S6SnTiZr (R-3), R-3 ordering, 100% unlike pairs
functional: rev-vdW-DF2
V/N: 21.7 Å³ per atom

Hf5Sc (Cm), under an applied pressure of 1 GPa
functional: r2SCAN meta-GGA
V/N: 22.2 Å³ per atom